Calculated properties

Mo incorporated on the Nb sublattice in Ba2LaNbO6 in R-3 (site fraction 1/4) was studied in DSH (remark: doubtful), where its calculated widest gap near the Fermi level equals 2.692 eV.

Within r2SCAN, NiCu2Sn4(001) in C2/m (15.4 Å thick layer) is found to have a mean distance to the nearest neighbour of 2.593 Å, a distance between the film's outermost nuclei of 13.49 Å and a shortest distance between two atoms of 2.520 Å.

BaPbCu4O4 in I-4m2 was studied in PBEsol (remark: doubtful: the cell and its end members may not have kept one structure), where its energy of mixing from BaCu2O2 and PbCu2O2 in the I41/amd structure equals -7.643 meV/atom.

Se incorporated on the Te sublattice (next to 1 Ag and 2 In) in AgIn5Te8 in P-42m (site fraction 1/16) was studied in SCAN+rVV10 (remark: doubtful: it includes the strain energy of another functional's geometry), where its substitution energy equals -0.31 eV.

Within HSE06, V3Te in Pm-3n is found to have an energy of formation of -0.29 eV/atom.

A neutral La antisite on the Ca site in CaLaAsSe in R3m (28-atom supercell, referenced to the pure elements) was studied in r2SCAN, where its defect formation energy equals -0.36 eV.

Within r2SCAN, Sc3As2S in C2/m is found to have a density of states within about 0.4 eV of the Fermi level of 0.317 states/eV per atom, a shear modulus (Hill average) of 66.83 GPa, a Young's modulus (Hill average) of 162.5 GPa, a Poisson's ratio (Hill average) of 0.216, a longitudinal speed of sound in a polycrystal of 6.418 km/s and a transverse speed of sound in a polycrystal of 3.865 km/s.

Within PBEsol, Ni5Al3 in Pbam is found to have an energy of formation of -0.58 eV/atom.